Calculated properties

| formula | space group | case | method | remark | highest-frequency Γ mode without LO–TO splitting [1/cm] |
|---|---|---|---|---|---|
| W4Mn3 intermetallic | R-3m | - | DFT-PBEsol | without LO-TO splitting | 240 |
| distorted-rutile NbO2 | I4_1/a | ε_biax = -1% in the (001) plane | DFT-r2SCAN | without LO-TO splitting | 786 |
| Ba2CdGa7 | P-4m2 | - | PET-OMat-S (machine-learned potential) | without LO-TO splitting | 177 |
| Sr2Au2Bi | Cmmm | - | MACE-MPA-0 (machine-learned potential) | without LO-TO splitting | 108 |
| cadmium bismuth iodide (CdBiI) | P2_1/m | - | DFT (LDA) | without LO-TO splitting | 167 |
| scandium aluminum selenide (Sc2AlSe) | R3m | - | PET-MAD-S 1.6 (machine-learned potential) | without LO-TO splitting | 315 |
| barium tantalum titanium oxide (Ba2TaTiO6) | P4/mmm | - | MACE-MPA-0 (machine-learned potential) | without LO-TO splitting | 485 |
| C40H60N2O6 | P-1 | at a pressure of 4 GPa | r²SCAN+D3(BJ) | doubtful: the cell isn't fully relaxed; without LO-TO splitting | 3275 |